DFT results

SrGd2O4 (space group Pnma), neutral Sr vacancy, Sr-rich / r2SCAN meta-GGA / energy of formation: 8.1 eV
monoclinic Ca2CoIrO6 (001) (space group P21/c), outermost layer a half layer of Ca2O2, subsurface 2 O, CoIr, 2 O, Ca2O2 and 2 O, from the bulk band edges / r²SCAN+U / valence band maximum below the vacuum level: 4.0 eV
rhombohedral Li4Nb3O12Ta (space group R3), Cr atom occupying a Li lattice site, site 3a at 0 0 0.5 / HSE06 hybrid DFT (remark: further charges may be stable) / E_ZPL (electron capture, initial charge +3): 3.61 eV / structural relaxation energy after a defect of charge +3 captures an electron: 1.15 eV / mean phonon energy Eph for capture of an electron by the +3 charge state: 81 meV / Huang–Rhys factor (lower bound) for electron capture in the +3 charge state: 14.2 / classical CC-diagram barrier to nonradiative electron trapping by a defect of charge +3: 1.32 eV / emission maximum assuming radiative electron capture by a center of charge +3: 2.46 eV
Y4As3 (space group R-3m) / r²SCAN+rVV10 / shortest Y–As bond length: 2.83 Å